{"compound": "InNaO", "space_group": "P4/mmm", "system": "biaxially strained by +1% in the (001) plane", "method": "DFT (PBE)", "volume per atom [Å^3/atom]": 18.1}
{"compound": "Li3Ag3Sn2", "space_group": "Pmm2", "method": "PBEsol+D3(BJ)", "remark": "doubtful: it includes the strain energy of another functional's geometry", "E_form [eV atom⁻¹]": -0.29}
{"compound": "Al2CO", "space_group": "P-6m2", "method": "optB86b-vdW", "computed minimum direct band gap [eV]": 1.731}
{"compound": "Si2CGe", "space_group": "P3m1", "system": "uniaxially strained by +1.6% along [11-20]", "method": "DFT (PBEsol)", "cell parameter a [angstrom]": 3.425, "unit-cell parameter c [angstrom]": 11.75, "ρ_calc [g/cc]": 3.867, "average nearest-neighbor distance [angstrom]": 2.053, "shortest bond length from Si to its first coordination sphere [angstrom]": 1.895, "maximum first-shell Si–neighbour separation r_max [angstrom]": 2.341}